Computed values

* RbAlS2 (space group #15): hybrid DFT (HSE06) shortest distance from Al to another atom 2.250 Å
* K2CaH4 (space group I4/mmm): DD-PBE0 calculated band gap 5.95 eV
* Pd4Ag3Sn2 (space group #12): PET-OMat-S (machine-learned potential) volume 17.3 Å³ per atom
* MgSnAs2O8 (space group #12): MACE-MPA-0+D3(BJ) (machine-learned potential) volume 12.5 Å³ per atom
* Rh4Ir (space group #166): DFT (r2SCAN) density of states within about 0.2 eV of the Fermi level 1.184 states/eV per atom
* Ta4Cr2C3 (space group #156): DFT-PBEsol shear modulus (Hill average) 141.9 GPa, Young's modulus (Hill average) 360.6 GPa, elastic constant C11 495.7 GPa, elastic constant C12 154.1 GPa, elastic constant C13 142.8 GPa, elastic constant C33 487.1 GPa
* FeAu2In (space group Pmmm): vdW-DF-C09 net moment 0.00 μB per atom
* Cd4Zn4Se7Te (space group Pmm2): N12-SX calculated smallest direct gap 1.634 eV